Calculated properties

crystal; system; theory; remark; result
H_ad on the Al-terminated Al3Ti(110) slab already carrying 17.9 Ti adatoms per nm²; 1.4 nm² of surface per periodic cell; rev-vdW-DF2; "the surface itself rearranges; the program warned about an electronic state"; "work function change upon adsorption, ΔΦ -0.01 eV; highest harmonic wavenumber of the adsorbate 1058 1/cm"
Ru(CH2CHCHCH2)(PhEt) adsorbed on Ru(0001) precovered with 1.3 PhEt per nm²; 1.59 nm² cell, PhEt: ethylbenzene; rev-vdW-DF2; an adsorbate's ring lies on the surface, and has nearly left its metal; work function change upon adsorption, ΔΦ -0.41 eV
Mo/N-terminated β-Mo2N(001) with adsorbed MoN(PF3); -; rev-vdW-DF2; a ligand is bound by another atom than usual; ΔΦ upon adsorption (1 adsorbate per 1.08 nm²) 0.34 eV
Sn(NMe2)4 adsorbed on bare Ti(0001); coverage 0.84 per nm², reacted: split into SnC2H6N (on Ti), C2H5N (on Ti), 3 × H (on Ti), C2H6N (on Ti) and C2H4N (on Ti), 3 Sn-N and 3 C-H bonds opened; r2SCAN+rVV10; "may include a change of the slab's magnetic state; the slab's magnetism is unchecked; the slab's magnetism is probably much exaggerated"; "adsorption-induced work function change -1.26 eV; absolute value of the Hirshfeld magnetic moment on the adsorbate 0.37 μ_B"